Calculated properties

GaCoZr₂ (space group No. 11), (010)-oriented surface, 11.3 Å slab by HSE06 => DOS within ~0.2 eV of E_F 0.544 states/eV per atom
AuMg₂Ba (space group No. 63), (001)-oriented surface, 16.8 Å slab by HSE06 => DOS within ~0.2 eV of E_F 0.459 states/eV per atom
Cu₃CoSc₄ (space group No. 123), (110)-oriented surface, 11.2 Å slab by PBEsol => DOS within ~0.2 eV of E_F 0.841 states/eV per atom, maximum site-projected spin moment 0.000 Bohr magnetons
Ir₄Sc₅Mg (space group No. 123) by LDA => DOS within ~0.2 eV of E_F 0.369 states/eV per atom
InPd₂Ti₂ (space group No. 127), (100)-oriented surface, 14.7 Å slab by PBEsol => DOS within ~0.2 eV of E_F 1.112 states/eV per atom
Pt₂LaB₂C (space group No. 139), (100)-oriented surface, 9.6 Å slab by LDA => DOS within ~0.2 eV of E_F 0.402 states/eV per atom
ZnAg₄ (space group No. 12), (001)-oriented surface, 9.0 Å slab by AM05 (remark: doubtful) => DOS within ~0.2 eV of E_F 0.280 states/eV per atom
NiTi₂As (space group No. 11) by PBEsol => DOS within ~0.2 eV of E_F 0.835 states/eV per atom, isotropic shear modulus μ (Hill approximation) 77.41 GPa, E_Hill 200.2 GPa, Voigt-Reuss-Hill Poisson ratio ν_VRH 0.293, polycrystalline longitudinal sound velocity 6.345 km s⁻¹, transverse acoustic velocity v_T in polycrystalline form 3.435 km s⁻¹
AsP (space group No. 10) by PBEsol+D3(BJ) => DOS within ~0.2 eV of E_F 0.173 states/eV per atom
Pd₃Mo₂, film with its surfaces parallel to the (001) planes, thickness ≈ 10 Å, indexed as {100} in the underlying cubic cell by vdW-DF3-opt1 => DOS within ~0.2 eV of E_F 0.862 states/eV per atom
Al₃Sc₂La (space group No. 123) by r²SCAN+SOC => DOS within ~0.2 eV of E_F 0.488 states/eV per atom
ZnCaBa (space group No. 123) by PBEsol => DOS within ~0.2 eV of E_F 0.869 states/eV per atom
CrW₃V₄ (space group No. 123) by OFR2 => DOS within ~0.2 eV of E_F 0.908 states/eV per atom
Al₂GaCa₂ (space group No. 12), (010)-oriented surface, 8.9 Å slab by HSE06 => DOS within ~0.2 eV of E_F 0.457 states/eV per atom
In₃SbTe₂ (space group No. 71), (100)-oriented surface, 8.6 Å slab by SCAN+rVV10 => DOS within ~0.2 eV of E_F 0.260 states/eV per atom
OsCeSi₃ (space group No. 107) by HSE06 => DOS within ~0.2 eV of E_F 0.330 states/eV per atom